DFT results

PBEsol predicts that HfZr$_{3}$O$_{8}$ (P$\bar{4}$m2) (under biaxial strain of +3% in the (001) plane, other dimensions fixed) has a mean distance to the nearest neighbour of 2.096 Å, a shortest distance from O to its first shell of neighbours of 2.089 Å and a longest distance from O to its first shell of neighbours of 2.099 Å.

PBE+D3(BJ) predicts that WMoTe$_{4}$ (P2$_{1}$/m) (+4.5% shear, axes [100] and [010]) has a mean distance to the nearest neighbour of 2.729 Å, a shortest distance from W to its first shell of neighbours of 2.713 Å and a longest distance from W to its first shell of neighbours of 2.921 Å.

PBEsol gives CaZr$_{4}$O$_{8}$ (R$\bar{3}$m) (fixed CaTi$_{4}$O$_{8}$ cell) a mean distance to the nearest neighbour of 2.091 Å and a mean distance from the Zr site to its 6 nearest neighbours of 2.085 Å.

PBE predicts that Mg$_{2}$SnSiO$_{6}$ (R3) (uniaxial strain ∥ [0001]: +3.6%, transverse dimensions constant) has a mean distance to the nearest neighbour of 1.911 Å, a shortest distance from Sn to its first shell of neighbours of 2.053 Å and a longest distance from Sn to its first shell of neighbours of 2.133 Å.

PBEsol predicts that Cu2In2S3Se (C2) (-1.5% biaxial strain in the (001) plane, other dimensions held) has a mean distance to the nearest neighbour of 2.322 Å, a shortest distance from Cu to its first shell of neighbours of 2.246 Å and a longest distance from Cu to its first shell of neighbours of 2.404 Å.

PBE gives PdCuIn (P3m1) (fixed AgCuIn cell) a mean distance to the nearest neighbour of 2.759 Å and a mean distance from the Pd site to its 14 nearest neighbours of 3.022 Å.

PBE+D3(BJ) predicts that VTi$_{2}$S$_{2}$Se$_{4}$ (C2/m) (fixed VSn$_{2}$S$_{2}$Se$_{4}$ cell) has a mean distance to the nearest neighbour of 2.468 Å and a mean distance from the Ti site to its 6 nearest neighbours of 2.587 Å.

PBE predicts that KScZr$_{2}$O$_{6}$ (P4/mmm) (fixed KScTi$_{2}$O$_{6}$ cell) has a mean distance to the nearest neighbour of 2.077 Å and a mean distance from the Zr site to its 6 nearest neighbours of 1.959 Å.